Calculated properties

Ag2BaSnS4 (I222); r2SCAN+rVV10; density 5.04 g/cm³; energy above competing phases -30 meV/atom; cohesive energy 3.97 eV/atom; vs lab value: density = 4.994 g/cm³ (orthorhombic, directly measured density)
Tl2Cu2SnS4 (Ibam); DFT-r2SCAN; density 6.28 g/cm³; energy above competing phases 35 meV/atom; cohesive energy 3.42 eV/atom
V2KF7 (Imma, No. 74); r2SCAN+U+rVV10; density 3.12 g/cm³; energy above competing phases 23 meV/atom
Cs3BO3 (P-1, No. 2), spin-paired calculation; DFT-PBE; density 4.13 g/cm³; cohesive energy 4.38 eV/atom
defect chalcopyrite Ga2CdS4 (I-4, No. 82); vdW-DF3-opt2; density 4.02 g/cm³; energy above competing phases -25 meV/atom; vs lab value: density = 4.03 g/cm³ (defect chalcopyrite)
PbSrO2 (Cm, No. 8); r2SCAN+rVV10; density 7.84 g/cm³; cohesive energy 4.75 eV/atom
SnSrN2 (R-3m, No. 166); DFT-r2SCAN; density 6.74 g/cm³; cohesive energy 4.07 eV/atom
PtUGe (Imm2, No. 44); DFT-r2SCAN; density 13.96 g/cm³; energy above competing phases -102 meV/atom; cohesive energy 5.88 eV/atom; states at Fermi level 0.47 per eV per atom
IrLaSi3 (I4mm, No. 107); DFT-r2SCAN; density 7.60 g/cm³; energy above competing phases -74 meV/atom; cohesive energy 5.91 eV/atom; states at Fermi level 0.31 per eV per atom
LaCu3Ni4O12 (Im-3); DFT-r2SCAN; density 6.68 g/cm³; energy above competing phases -17 meV/atom; cohesive energy 4.71 eV/atom; states at Fermi level 0.17 per eV per atom
CaIBr (Pnma, No. 62); r2SCAN+rVV10; density 3.80 g/cm³; energy above competing phases 4 meV/atom; cohesive energy 3.78 eV/atom
murashkoite (FeP); DFT-r2SCAN; density 6.36 g/cm³; energy above competing phases -74 meV/atom; cohesive energy 4.47 eV/atom; states at Fermi level 0.10 per eV per atom; vs lab value: density = 6.07 g/cm³ (MnP type, 298 K)
Ni2BaGe2O8 (P-1, No. 2); r2SCAN+U; density 5.19 g/cm³; energy above competing phases 86 meV/atom
In2Ni3Li3 (Pn-3m, No. 224); DFT-r2SCAN; density 6.45 g/cm³; energy above competing phases 97 meV/atom; cohesive energy 3.07 eV/atom; states at Fermi level 0.48 per eV per atom
HfSiTe4 (Cmc2_1, No. 36); r2SCAN+rVV10; density 6.84 g/cm³; energy above competing phases 30 meV/atom; cohesive energy 4.09 eV/atom
V8Li2O5N5 (P-6m2, No. 187); DFT-r2SCAN; density 5.68 g/cm³; energy above competing phases 33 meV/atom; cohesive energy 5.84 eV/atom; states at Fermi level 0.14 per eV per atom